Calculated properties

MnFe₃ (P4/mmm, No. 123) (-1% biaxial strain in the (110) plane) was studied in MEAM (force field), where its energy difference ΔE with respect to the unstrained lattice equals 1.575 meV per atom and its half-trace of the in-plane stress tensor (compression negative) equals -2.095 GPa.
Within rigid-ion Morse (force field), Zn₂SnGeO₆ (R3, No. 146) (-0.8% biaxial strain in the (10-10) plane) is found to have an energy difference ΔE with respect to the unstrained lattice of 1.654 meV per atom and a half-trace of the in-plane stress tensor (compression negative) of -3.254 GPa.
La2TiO5 (Pnma) (-2% uniaxial strain along [100]) was studied in PET-OMat-S (machine-learned potential), where its energy difference ΔE with respect to the unstrained lattice equals 2.107 meV per atom and its uniaxial tensile stress (negative in compression) equals -2.095 GPa.
Pb₄C₃Ge (P4̄m2, No. 115) (-3% biaxial strain in the (001) plane) was studied in PET-OMAD-S (machine-learned potential), where its energy difference ΔE with respect to the unstrained lattice equals 10.32 meV per atom and its half-trace of the in-plane stress tensor (compression negative) equals -2.553 GPa.
Within optB88-vdW, K2Sr3La2O7 (Immm) (+2.4% uniaxial strain along [100]) is found to have an energy difference ΔE with respect to the unstrained lattice of 4.028 meV per atom and a uniaxial tensile stress (negative in compression) of 2.839 GPa.
antifluorite disodium sulfide (+1% biaxial strain in the (001) plane, other dimensions held) was studied in PBE+D3(BJ), where its energy difference ΔE with respect to the unstrained lattice equals 0.816 meV per atom and its half-trace of the in-plane stress tensor (compression negative) equals 0.745 GPa.
La-123 (LaBCO) (-2% biaxial strain in the (001) plane) was studied in PET-MAD-S 1.6 (machine-learned potential), where its energy difference ΔE with respect to the unstrained lattice equals 9.881 meV per atom and its half-trace of the in-plane stress tensor (compression negative) equals -6.016 GPa.
Within PBE, Ti3CN2 (P-3m1) (+1% biaxial strain in the (11-20) plane) is found to have an energy difference ΔE with respect to the unstrained lattice of 3.404 meV per atom and a half-trace of the in-plane stress tensor (compression negative) of 5.505 GPa.